With GLLB-SC, we obtain for a (110)-oriented tetragonal ordered Ba0.5Sr0.5Te surface [P4/mmm] (film 6.8 angstroms in thickness) a computed minimum direct energy gap of 3.756 eV.
Calculations on a (100)-oriented tetragonal Ir8Cu surface [I4/mmm] (film 12.1 angstroms in thickness) with r2SCAN+SOC yield a density of states within about 0.2 eV of the Fermi energy of 1.229 states/eV per atom.
Calculations on a (001)-oriented tetragonal ZrNbSb surface [I4/mmm] (film 14.9 angstroms in thickness) with r2SCAN yield a vacuum work function of 3.3 eV.
With HISS, we obtain for Sc4Rh8Zn2InGe [C2/m] a computed E_gap of 0.0 eV.
Calculations on Hf incorporated on the Ti sublattice (HfTi) in NiAs-type TiSe (1 out of 18) with BEEF-vdW yield a density of states within about 0.4 eV of the Fermi energy of 0.709 states/eV per atom.
Calculations on neutral Mg on the Ni site (MgNi) in hexagonal Mg5Ni [P-62m] (supercell size: 36 atoms, chemical potential limit: Ni-rich) with HSE06 (remark: doubtful: it includes the strain energy of another functional's geometry) yield a formation enthalpy of 0.2 eV.
Calculations on a (110)-oriented tetragonal Nb4Mn5Al surface [P4/mmm] (film 8.6 angstroms in thickness) with HSE06 yield a computed E_gap of 0.0 eV.
With r2SCAN+D3(BJ), we obtain for a (100)-oriented orthorhombic TiW3N4 surface [Imm2] (film 4.3 angstroms in thickness) a vacuum work function of 4.2 eV.